Calculated properties

| Crystal | Space group | System | Method | Result |
|---|---|---|---|---|
| TaNbAsP | Imm2 | - | r²SCAN | a-axis lattice constant 3.376 angstrom; lattice constant b 3.403 angstrom; lattice parameter c 11.61 angstrom; volumetric mass density 9.459 g cm⁻³; mean nearest-neighbour distance 2.555 angstrom; minimum interatomic distance 2.526 angstrom |
| tetragonal HfTi2N3 | I4/mmm, no. 139 | v_Ti^× defect, 30-atom host supercell, chemical potentials taken from the elemental phases | PBEsol | defect formation energy 3.0 eV |